Calculated properties

Formula; Symmetry; Method; Energy offset between the first and second valence bands [eV]
NaAc2NbO6; P2_1/c; r2SCAN meta-GGA; 0.00